Simulation summary

crystal & space group & case & functional & remark & result \\
\hline
Hf$_2$TiCrN$_4$ & #65 & - & r²SCAN & doubtful & a-axis lattice constant 6.208 angstrom; b-axis lattice constant 8.750 angstrom; lattice parameter c 3.119 angstrom; density 10.05 g/cm^3; mean nearest-neighbor separation 2.174 angstrom \\
C$_4$F$_6$ & #166 & +3% biaxial strain in the (0001) plane & HSE06+D3 & doubtful: two programs disagree under rVV10 & a-axis lattice constant 7.985 angstrom; lattice parameter c 8.014 angstrom \\